Calculated properties

In the lab, VSe2 (P-3m1) shows a = 3.352 Å.
Task: estimate the rev-vdW-DF2 result for VSe2 in P-3m1.
Answer: ρ_calc 5.879 g cm⁻³, mean nearest-neighbor separation 2.483 Å, length of lattice vector a 3.330 Å, unit-cell edge length c 6.142 Å and mean bond length at the V site for 6-fold coordination 2.483 Å